As measured, undoped MgSiO3 (enstatite, Pbca) has a band gap of 8.8 eV (300 K, normal-incidence specular reflectance). Calculations on substitutional tungsten on the magnesium site in akimotoite (MgSiO₃) (1 out of 14) with HSE06 yield a calculated widest gap near the Fermi level of 4.447 eV, a calculated gap between filled and empty levels of 1.767 eV, a net spin moment of the cell of 2 μB and a largest spin moment on one atom of 1.489 μB. Calculations on Ga substituting for Al (3-fold site) in Ba3Al5 [P63/mmc] (1 in 20) with MS-B86bl yield a density of states within about 0.4 eV of the Fermi level of 0.433 states/eV per atom.